Calculated properties

We ran HSE on the Zr_{Hf}-W_{Hf} complex in monoclinic HfO2 (charge 0, spin 1, about C1 symmetry, nucleus: O with 1 W at 2.13 Å and 3 Hf at 2.14 to 2.25 Å, 2.13 Å from the atom with the most spin) and found that its isotropic hyperfine interaction with the oxygen-17 nucleus is -0.30 MHz, its A_dip(¹⁷O) (A∥ = A_iso + 2A_dip) is -2.63 MHz, its ¹⁷O CQ is -1.94 MHz, its asymmetry of the EFG tensor is 0.33, its Voronoi spin population of the atom is 0.057 electrons and its p-orbital spin population in the atom's PAW sphere is 0.013 electrons. We ran DD-PBE0 on HSE06 geometries on the Si_{C}-N_{C} complex in 4H-SiC (4H polytype, charge 0, spin 1/2, on the hexagonal site of C and the quasi-cubic site of C, about Cs symmetry, nucleus: Si with 3 C at 1.87 to 1.90 Å and 1 N at 1.88 Å, 2.78 Å from the atom with the most spin) (remark: this charge is never the stable one) and found that its Voronoi spin population of the atom is 0.090 electrons.